DFT results

Q: What does r2SCAN+rVV10 give for the 119Sn Mössbauer resonance in rhombohedral gold tin selenide (AuSnSe2) in No. 166?
A: The tin isomer shift referenced to SnO2 or CaSnO3 is 2.86 mm/s, the quadrupole splitting ΔE_Q of Sn is -0.11 mm/s, the Sn-site V_zz is 1.27 ×10²¹ V/m² and the Sn-site field-gradient asymmetry parameter is 0.00.

Task: estimate the DFT (r2SCAN) result for the 119Sn Mössbauer resonance in cubic LaAuSn intermetallic in No. 216.
Answer: tin isomer shift referenced to SnO2 or CaSnO3 1.96 mm/s and quadrupole splitting ΔE_Q of Sn 0.00 mm/s

Q: What does DFT (r2SCAN) give for the 119Sn Mössbauer resonance in monoclinic yttrium copper tin selenide (YCuSnSe3) in No. 11?
A: The tin isomer shift referenced to SnO2 or CaSnO3 is 3.98 mm/s, the quadrupole splitting ΔE_Q of Sn is -0.27 mm/s, the Sn-site V_zz is 2.90 ×10²¹ V/m² and the Sn-site field-gradient asymmetry parameter is 0.91.

Q: What does r2SCAN+rVV10 give for the 119Sn Mössbauer resonance in monoclinic yttrium tin selenide (Y5SnSe5) in No. 12?
A: The tin isomer shift referenced to SnO2 or CaSnO3 is 1.91 mm/s, the quadrupole splitting ΔE_Q of Sn is -0.18 mm/s, the Sn-site V_zz is 1.99 ×10²¹ V/m² and the Sn-site field-gradient asymmetry parameter is 0.71.

Task: estimate the DFT (r2SCAN) result for the 119Sn Mössbauer resonance in orthorhombic Sc6Ir5Sn intermetallic in No. 71.
Answer: tin isomer shift referenced to SnO2 or CaSnO3 1.96 mm/s, quadrupole splitting ΔE_Q of Sn 0.09 mm/s, Sn-site V_zz -0.99 ×10²¹ V/m² and Sn-site field-gradient asymmetry parameter 0.45

Q: What does DFT (r2SCAN) give for the 119Sn Mössbauer resonance in orthorhombic CuS4SbSn in No. 74?
A: The tin isomer shift referenced to SnO2 or CaSnO3 is 1.54 mm/s, the quadrupole splitting ΔE_Q of Sn is 0.33 mm/s, the Sn-site V_zz is -3.96 ×10²¹ V/m² and the Sn-site field-gradient asymmetry parameter is 0.34.

Task: estimate the DFT (r2SCAN) result for the 119Sn Mössbauer resonance in orthorhombic calcium nickel tin germanide (Ca2Ni3SnGe) in No. 51.
Answer: tin isomer shift referenced to SnO2 or CaSnO3 1.59 mm/s, quadrupole splitting ΔE_Q of Sn -1.64 mm/s, Sn-site V_zz 17.3 ×10²¹ V/m² and Sn-site field-gradient asymmetry parameter 0.97

Q: What does DFT (r2SCAN) give for the 119Sn Mössbauer resonance in monoclinic BaAuSn2 intermetallic in No. 15?
A: The tin isomer shift referenced to SnO2 or CaSnO3 is 2.14 mm/s, the quadrupole splitting ΔE_Q of Sn is 1.12 mm/s, the Sn-site V_zz is -12.7 ×10²¹ V/m² and the Sn-site field-gradient asymmetry parameter is 0.63.

Task: estimate the DFT (r2SCAN) result for the 119Sn Mössbauer resonance in cubic NOSc6Sn2 in No. 225.
Answer: tin isomer shift referenced to SnO2 or CaSnO3 1.55 mm/s and quadrupole splitting ΔE_Q of Sn 0.00 mm/s

Q: What does DFT (r2SCAN) give for the 119Sn Mössbauer spectrum of Zr6CuSn2 in P-62m?
A: The tin isomer shift referenced to SnO2 or CaSnO3 is 1.70 mm/s, the quadrupole splitting ΔE_Q of Sn is -0.86 mm/s, the Sn-site V_zz is 10.4 ×10²¹ V/m² and the Sn-site field-gradient asymmetry parameter is 0.00.

Q: What does DFT (r2SCAN) give for the 119Sn Mössbauer resonance in tetragonal Au5ZnSn intermetallic in No. 123?
A: The tin isomer shift referenced to SnO2 or CaSnO3 is 2.27 mm/s and the quadrupole splitting ΔE_Q of Sn is -0.03 mm/s.

Q: What does DFT (r2SCAN) give for the 119Sn Mössbauer resonance in hexagonal Zr6PdSn2 intermetallic in No. 189?
A: The tin isomer shift referenced to SnO2 or CaSnO3 is 1.71 mm/s, the quadrupole splitting ΔE_Q of Sn is -1.14 mm/s, the Sn-site V_zz is 13.7 ×10²¹ V/m² and the Sn-site field-gradient asymmetry parameter is 0.00.

Q: What does DFT (r2SCAN) give for the 119Sn Mössbauer resonance in cubic Ga2Sn intermetallic in No. 227?
A: The tin isomer shift referenced to SnO2 or CaSnO3 is 3.07 mm/s and the quadrupole splitting ΔE_Q of Sn is 0.00 mm/s.

Q: What does DFT (r2SCAN) give for the 119Sn Mössbauer resonance in tetragonal Mg4Au5Sn intermetallic in No. 123?
A: The tin isomer shift referenced to SnO2 or CaSnO3 is 2.73 mm/s, the quadrupole splitting ΔE_Q of Sn is 0.18 mm/s, the Sn-site V_zz is -2.18 ×10²¹ V/m² and the Sn-site field-gradient asymmetry parameter is 0.00.

Task: estimate the r2SCAN+rVV10 result for the 119Sn Mössbauer spectrum of In2SnTe4 in I-4.
Answer: tin isomer shift referenced to SnO2 or CaSnO3 3.66 mm/s, quadrupole splitting ΔE_Q of Sn -0.59 mm/s, Sn-site V_zz 7.09 ×10²¹ V/m² and Sn-site field-gradient asymmetry parameter 0.00

Task: estimate the DFT (r2SCAN) result for the 119Sn Mössbauer resonance in orthorhombic Ga5Sn intermetallic in No. 65.
Answer: tin isomer shift referenced to SnO2 or CaSnO3 2.64 mm/s, quadrupole splitting ΔE_Q of Sn -0.25 mm/s, Sn-site V_zz 2.87 ×10²¹ V/m² and Sn-site field-gradient asymmetry parameter 0.64